Calculated properties

| crystal | method | remark | Cahill minimum lattice thermal conductivity at 300 K [W m-1 K-1] | high-T Cahill-Watson-Pohl minimum thermal conductivity [W m-1 K-1] | longitudinal sound velocity [km/s] | transverse elastic wave velocity [km/s] |
|---|---|---|---|---|---|---|
| non-crystalline silicon-tellurium-selenium (37 at.% Si, 40 at.% Te and 23 at.% Se) | r²SCAN+rVV10 | a learned potential made the glass; its conductivities tend to be high | 0.27 | 0.27 | 2.44 | 1.34 |
| non-crystalline In24.6Zn19.3O56.1 | r²SCAN+rVV10 | a learned potential made the glass | 0.89 | 0.99 | 4.98 | 2.43 |
| non-crystalline antimony-tellurium-sulfur (5 at.% Sb, 47 at.% Te and 48 at.% S) | r²SCAN+rVV10 | a learned potential made the glass; its conductivities tend to be high | 0.27 | 0.27 | 2.32 | 1.23 |
| non-crystalline antimony-sulfur (33 at.% Sb and 67 at.% S) | r²SCAN+rVV10 | a learned potential made the glass; its conductivities tend to be high | 0.33 | 0.34 | 2.62 | 1.43 |
| non-crystalline Ga17.9Zn14.4W6.6O61.1 | r²SCAN+rVV10 | a learned potential made the glass | 0.80 | 0.86 | 4.09 | 2.23 |
| amorphous Si50K30P20 oxide | r²SCAN+rVV10 | a learned potential made the glass | 0.77 | 0.83 | 4.32 | 2.48 |
| non-crystalline Zr22.3Ge1.7Te9.3O66.7 | r²SCAN+rVV10 | a learned potential made the glass | 0.89 | 0.99 | 4.86 | 2.65 |
| non-crystalline Pb19Te20.6O60.3 | r²SCAN+rVV10 | a learned potential made the glass | 0.37 | 0.38 | 2.34 | 1.23 |
| amorphous Sn46Ga34In20 oxide | r²SCAN+rVV10 | a learned potential made the glass | 0.97 | 1.1 | 5.19 | 2.66 |
| amorphous Sn63In24Ga13 oxide | r²SCAN+rVV10 | a learned potential made the glass | 0.96 | 1.1 | 5.25 | 2.71 |
| non-crystalline germanium-tellurium-selenium (22 at.% Ge, 39 at.% Te and 39 at.% Se) | r²SCAN+rVV10 | a learned potential made the glass; its conductivities tend to be high | 0.23 | 0.24 | 2.12 | 1.14 |
| non-crystalline tin-tellurium-selenium (15 at.% Sn, 78 at.% Te and 7 at.% Se) | r²SCAN+rVV10 | a learned potential made the glass; its conductivities tend to be high | 0.24 | 0.24 | 2.22 | 1.19 |
| non-crystalline Si39.9O20.4N39.6 | r²SCAN+rVV10 | a learned potential made the glass | 1.5 | 2.2 | 9.15 | 5.32 |
| non-crystalline gallium-germanium-selenium (10 at.% Ga, 25 at.% Ge and 65 at.% Se) | r²SCAN+rVV10 | a learned potential made the glass; its conductivities tend to be high | 0.28 | 0.29 | 2.35 | 1.29 |
| amorphous Pb50Ta50 oxide | r²SCAN+rVV10 | a learned potential made the glass | 0.47 | 0.48 | 2.75 | 1.45 |
| non-crystalline In21Ge8.1Sn4.8Si2.9O63.2 | r²SCAN+rVV10 | a learned potential made the glass | 0.90 | 1.0 | 4.98 | 2.52 |
| non-crystalline Si19.5La10.6Ti3.5B1.8O64.6 | r²SCAN+rVV10 | a learned potential made the glass | 0.90 | 1.0 | 5.01 | 2.73 |
| non-crystalline Ta17.8Ba6.2Ge4.9Si3.6O67.6 | r²SCAN+rVV10 | a learned potential made the glass | 0.67 | 0.72 | 3.76 | 2.07 |
| amorphous Sn65Zn35 oxide | r²SCAN+rVV10 | a learned potential made the glass | 0.97 | 1.1 | 5.28 | 2.64 |
| non-crystalline La27.7Hf10.2O62 | r²SCAN+rVV10 | a learned potential made the glass | 0.72 | 0.78 | 4.41 | 2.22 |
| amorphous Ge30As28Si12Se30 | r²SCAN+rVV10 | a learned potential made the glass; its conductivities tend to be high | 0.41 | 0.42 | 3.08 | 1.74 |
| non-crystalline Zr31.8La5.6O43.8N18.8 | r²SCAN+rVV10 | a learned potential made the glass | 0.98 | 1.1 | 5.66 | 2.94 |
| non-crystalline Zr24.8Y7.4Hf3.2O59.4N5.2 | r²SCAN+rVV10 | a learned potential made the glass | 1.0 | 1.2 | 5.71 | 2.86 |
| non-crystalline Si24.7Sr8.2K6.3O60.8 | r²SCAN+rVV10 | a learned potential made the glass | 0.84 | 0.92 | 4.72 | 2.73 |
| non-crystalline Zn19.5In8.5Ga7.2Si7.2O57.5 | r²SCAN+rVV10 | a learned potential made the glass | 0.93 | 1.0 | 4.93 | 2.55 |
| amorphous Ta58Pb31Al11 oxide | r²SCAN+rVV10 | a learned potential made the glass | 0.60 | 0.63 | 3.34 | 1.81 |
| non-crystalline Zn25.9Sn13.6Al3O57.5 | r²SCAN+rVV10 | a learned potential made the glass | 0.98 | 1.1 | 5.31 | 2.64 |
| non-crystalline Si20Ge8.6Mg7.1O64.3 | r²SCAN+rVV10 | a learned potential made the glass | 0.99 | 1.1 | 5.35 | 3.12 |
| non-crystalline In26.8Sn11O62.2 | r²SCAN+rVV10 | a learned potential made the glass | 0.92 | 1.0 | 5.12 | 2.58 |
| non-crystalline Hf19.9La13.1Si2.5O64.5 | r²SCAN+rVV10 | a learned potential made the glass | 0.80 | 0.87 | 4.47 | 2.29 |
| non-crystalline germanium-tellurium-selenium (28 at.% Ge, 62 at.% Te and 10 at.% Se) | r²SCAN+rVV10 | a learned potential made the glass; its conductivities tend to be high | 0.24 | 0.24 | 2.19 | 1.18 |
| amorphous Si57Sr22Zr15Al6 oxide | r²SCAN+rVV10 | a learned potential made the glass | 0.90 | 1.0 | 5.03 | 2.78 |